DFT results

[r2SCAN on HSE06 geometries] α-Al2O3 in R-3c, Ca on Al's site next to La on Al's site, charge 0, spin 1/2, about C1 symmetry, nucleus: Al with 6 O at 1.80 to 1.99 Å, 1.96 Å from the atom with the most spin: ²⁷Al nuclear quadrupole coupling constant (NQCC) = 3.85 MHz, net spin within the atom's Voronoi cell = -0.007 electrons
[RPBE on r2SCAN+rVV10 geometries] a shorted capacitor of polar (Pca21) Hf0.5Zr0.5O2 (001) between Ti-ended TiN(111) electrodes, 8 cation planes thick, ordered alloy, rock-salt TiN strained to fit the film, abrupt single-domain model, polarization counted from cubic fluorite, with 1/2 O removed for each outermost cation at its top interface, at the bottom electrode (remark: the same calculation in r2SCAN+rVV10 missed its lab check; includes any change in the interface's bonding): electron barrier with polarization pointing away from the electrode minus that with it pointing toward the electrode = 0.53 eV
[r²SCAN] amorphous In-Ga-Zn oxide (In:Ga:Zn = 3:2:1), In atom (with a share of the trapped electrons; neighbours O at 2.15, 2.25 and 2.32 Å; nearest metal Ga at 2.67 Å; 3.34 Å from the defect) at interstitial H (charge -1; as a hydroxyl; nearest metals Ga at 2.4 Å, Ga at 2.5 Å, In at 2.6 Å, In at 2.9 Å and Ga at 3.3 Å) (remark: not checked against measurements; a learned potential made the glass; metals trap two of the electrons, and in HSE06 such forms are almost never as stable as charge +1; without the cell's charged background, about 0.2 eV higher per unit of positive charge; with the core hole its sign may differ): In 1s BE shift (initial state only) vs. mean In BE of the defect-free film = 0.23 eV, initial-state contribution to the In 1s binding energy shift, referenced to the same atom with no defect present = -0.17 eV
[optB86b-vdW on r2SCAN geometries] AlRh in Pm3̄m, vacancy-assisted Re migration, Al-site substitutional–vacancy pair, vacancy also on the Al site (remark: not checked against measurements): impurity–vacancy binding energy (positive if attractive) = 0.06 eV
[r2SCAN+rVV10//rev-vdW-DF2] TiCl4 adsorbed on Si-terminated C54-TiSi2(111) precovered with 5.9 I per nm², 1.36 nm² cell (remark: the same calculation in rev-vdW-DF2 missed its lab check on clean surfaces; the layer has a lower arrangement that the search missed; it binds differently on the clean surface): change in adsorbate binding energy from the clean surface (positive = weakened, negative = strengthened) = 0.34 eV
[LAK ΔSCF on r2SCAN geometries] amorphous In-Ga oxide (In:Ga = 2:1), Ga atom (with a share of the trapped electrons; neighbours O at 1.82, 1.95 and 2.02 Å; nearest metal Ga at 2.49 Å; 2.31 Å from the defect) at an O vacancy holding one H (charge -1; as H on metal; the missing O was bonded to 2 In and 2 Ga; nearest metals In at 1.9 Å, Ga at 2.1 Å, In at 2.2 Å, Ga at 2.3 Å and Ga at 3.4 Å) (remark: not checked against measurements; a learned potential made the glass; it may ionize in a larger cell; metals trap two of the electrons, and in HSE06 such forms are almost never as stable as charge +1; includes a lasting rearrangement of the glass; without the cell's charged background, about 0.2 eV higher per unit of positive charge): Ga 2p BE shift vs. mean Ga BE of the defect-free film = -0.57 eV
[r²SCAN] P at the bcc W Σ5 (310)[001] symmetric tilt GB, areal solute density 1/0.79 nm⁻² (remark: this method missed its lab check): solute segregation energy to the lowest-energy site from a substitutional site in bulk W (negative if bound) = -2.84 eV
[r2SCAN+rVV10//rev-vdW-DF2] surface reaction ZrI₄* + SiCl₃* → ZrI₃* + SiCl₃I* on an Si-terminated (021) slab of ZrSi₂ (axes c < a < b) (remark: the same calculation in rev-vdW-DF2 missed its lab check; only an estimate, as no saddle converged; the top lies below the separated reactants or products): transition-state energy relative to the separately adsorbed reactants = 0.92 eV